First-principles data

beta-Ga2O3 in C2/m, N on O's site next to a vacancy of O, on the O site with 4 Ga neighbours at a mean 2.01 Å and the O site with 3 Ga neighbours at a mean 1.87 Å, net spin 0 μB at charge +3 and 1 μB at charge +2 by hybrid DFT (HSE06) (remark: a lower electronic state was found; the pair isn't bound at some charges; from an extrapolated curve; such values missed their lab check) => reorganisation energy λ for q = +2, starting at the q = +3 equilibrium geometry 3.80 eV, Huang–Rhys factor S for relaxation in charge state +2 from the geometry of charge state +3 110
bixbyite In2O3, Tc incorporated on the In sublattice, In site, CN = 6 (O), d_avg = 2.19 Å, M = 2 μB (q = +2), 3 μB (q = +1), metastable at q = +1 by hybrid DFT (HSE06) (remark: such values missed their lab check) => reorganisation energy λ for q = +2, starting at the q = +1 equilibrium geometry 1.07 eV, Huang–Rhys factor S for relaxation in charge state +2 from the geometry of charge state +1 25, effective phonon frequency ħΩ for charge state +2 in the +2/+1 configuration coordinate diagram 39 meV, reorganisation energy λ for q = +1, starting at the q = +2 equilibrium geometry 1.20 eV, Huang–Rhys factor S for relaxation in charge state +1 from the geometry of charge state +2 29, effective phonon frequency ħΩ for charge state +1 in the +2/+1 configuration coordinate diagram 38 meV
monoclinic HfO2 in P21/c, monoclinic, C incorporated on the O sublattice next to Si incorporated on the Hf sublattice, O site, CN = 4 (Hf), d_avg = 2.20 Å, M = 0 μB (q = +2), 1 μB (q = +1), metastable at q = +2 by hybrid DFT (HSE06) (remark: it has rearranged away from the named sites; one charge is never the lowest (negative U); such values missed their lab check) => reorganisation energy λ for q = +2, starting at the q = +1 equilibrium geometry 1.26 eV, Huang–Rhys factor S for relaxation in charge state +2 from the geometry of charge state +1 33, effective phonon frequency ħΩ for charge state +2 in the +2/+1 configuration coordinate diagram 33 meV, reorganisation energy λ for q = +1, starting at the q = +2 equilibrium geometry 1.26 eV, Huang–Rhys factor S for relaxation in charge state +1 from the geometry of charge state +2 34, effective phonon frequency ħΩ for charge state +1 in the +2/+1 configuration coordinate diagram 31 meV
monoclinic ZrO2 in P21/c, Cd on Zr's site, net spin 1 μB at charge +1 and 0 μB at charge 0 by DD-r2SCAN (remark: the same atoms are lower as another defect; such values missed their lab check) => reorganisation energy λ for q = +1, starting at the q = 0 equilibrium geometry 1.11 eV, Huang–Rhys factor S for relaxation in charge state +1 from the geometry of charge state 0 28, effective phonon frequency ħΩ for charge state +1 in the +1/0 configuration coordinate diagram 34 meV, reorganisation energy λ for q = 0, starting at the q = +1 equilibrium geometry 1.36 eV, Huang–Rhys factor S for relaxation in charge state 0 from the geometry of charge state +1 32, effective phonon frequency ħΩ for charge state 0 in the +1/0 configuration coordinate diagram 38 meV
3C-SiC, Mn incorporated on the Si sublattice, net spin moment: 2 μB for charge +1, 3 μB for charge 0 by DD-r2SCAN (remark: such values missed their lab check) => reorganisation energy λ for q = +1, starting at the q = 0 equilibrium geometry 0.35 eV, Huang–Rhys factor S for relaxation in charge state +1 from the geometry of charge state 0 5.2, effective phonon frequency ħΩ for charge state +1 in the +1/0 configuration coordinate diagram 58 meV, reorganisation energy λ for q = 0, starting at the q = +1 equilibrium geometry 0.38 eV, Huang–Rhys factor S for relaxation in charge state 0 from the geometry of charge state +1 5.4, effective phonon frequency ħΩ for charge state 0 in the +1/0 configuration coordinate diagram 63 meV
alpha-Al2O3, interstitial Cu, spin state with total moment 1 μB for defect charge 0 and 0 μB for defect charge -1, metastable form of the defect at charge 0 by HISS (remark: one charge is never the lowest (negative U); such values missed their lab check) => reorganisation energy λ for q = 0, starting at the q = -1 equilibrium geometry 2.48 eV, reorganisation energy λ for q = -1, starting at the q = 0 equilibrium geometry 2.27 eV
wurtzite AlN, Ir incorporated on the Al sublattice, net spin moment: 1 μB for charge -3, 0 μB for charge -4 by hybrid DFT (HSE06) (remark: an unsure charge correction; such values missed their lab check) => reorganisation energy λ for q = -3, starting at the q = -4 equilibrium geometry 0.81 eV, Huang–Rhys factor S for relaxation in charge state -3 from the geometry of charge state -4 42, effective phonon frequency ħΩ for charge state -3 in the -3/-4 configuration coordinate diagram 15 meV, reorganisation energy λ for q = -4, starting at the q = -3 equilibrium geometry 0.91 eV, Huang–Rhys factor S for relaxation in charge state -4 from the geometry of charge state -3 37, effective phonon frequency ħΩ for charge state -4 in the -3/-4 configuration coordinate diagram 20 meV
low quartz (SiO2), Mg incorporated on the Si sublattice next to P incorporated on the Si sublattice, net spin moment: 1 μB for charge 0, 0 μB for charge -1 by hybrid DFT (HSE06) (remark: such values missed their lab check) => reorganisation energy λ for q = 0, starting at the q = -1 equilibrium geometry 0.89 eV, Huang–Rhys factor S for relaxation in charge state 0 from the geometry of charge state -1 23, effective phonon frequency ħΩ for charge state 0 in the 0/-1 configuration coordinate diagram 28 meV, reorganisation energy λ for q = -1, starting at the q = 0 equilibrium geometry 1.38 eV, Huang–Rhys factor S for relaxation in charge state -1 from the geometry of charge state 0 32, effective phonon frequency ħΩ for charge state -1 in the 0/-1 configuration coordinate diagram 36 meV